{"formula": "methylated amorphous SiO2 (a model of SiOCH), with 2.8 Si-CH3 and 1.4 OH per nm²", "case": "reaction O-H* + TiBr4 → O-TiBr3* + HBr at a full inhibitor layer of (dimethylamino)trimethylsilane (bound by SiMe3(NMe2) + H* → SiC3H9* + C2H7N; 0.7 per nm²), 1.45 nm² cell, gas at 10 Pa", "xc": "transition-state theory on HSE06-D3(BJ)//r²SCAN+rVV10", "remark": "not checked against measurements; one patch of a glass that a learned potential made; the slab may have a lower form; with estimated vibrations", "log10 of net reaction events per site per second at 250 °C, disregarding competing reactions": -3.0, "log10 of net reaction events per site per second at 400 °C, disregarding competing reactions": -2.4, "log10 of net reaction events per site per second at 550 °C, disregarding competing reactions": -1.9}